Calculated properties

formula  symmetry  theory  result
ScGaAl2N4  Cm, no. 8  SevenNet-l3i5 (machine-learned potential)  relative energy vs. the Pm ordering with 46% heteroatomic pairs -2.093 meV per atom
Ag4SeO5  I4/m, no. 87  PET-OMAD-S (machine-learned potential)  volume 12.4 Å3/atom
hafnium tritelluride  Cmcm, no. 63  r2SCAN+D3(BJ)  volume 29.4 Å3/atom
TiW4  I4/m  DFT-LDA  mean density of states in a window of roughly ±0.2 eV centred on EF 0.527 states/eV per atom